DFT-HSE06 run on mercury telluride (HgTe) [Pnma] finished: calculated bandgap = 0.6 eV; vs experiment: HgTe (F-43m): band gap = 0.0 eV (300 K)
DFT-HSE06 run on ZnBe3O4 [I-42m] finished: calculated lowest direct bandgap = 6.37 eV
r2SCAN+rVV10 run on HfSn₂O₆ [P4₂/mnm] finished: heat of formation = -2.6 eV atom⁻¹
DFT-r2SCAN run on AuGeNbO5 [Cm] finished: heat of formation = -1.8 eV atom⁻¹